{"formula": "ZnCN2", "sg": "I-42d", "case": "(110) surface, 6.2 Å film", "xc": "HSE06 hybrid DFT", "surface energy [J/m2]": 0.32}
{"formula": "SnBiTe3", "sg": "P-31m", "xc": "r2SCAN+rVV10", "volume [Å³/atom]": 36.3}